orthorhombic Sn2Pt2Mg (Pmmn) by r²SCAN → electric field gradient V_zz at Mg 0.53 ×10²¹ V/m², asymmetry parameter of the electric field gradient at Mg 0.82, magnitude of C_Q(Mg) 2.57 MHz, max. NQR freq. (Mg) 0.700 MHz
monoclinic Li2B2Se5 (C2/c) by r²SCAN → electric field gradient V_zz at Li 0.071 ×10²¹ V/m², asymmetry parameter of the electric field gradient at Li 0.11, magnitude of C_Q(Li) 0.069 MHz, max. NQR freq. (Li) 0.034 MHz, electric field gradient V_zz at B 0.22 ×10²¹ V/m², asymmetry parameter of the electric field gradient at B 0.68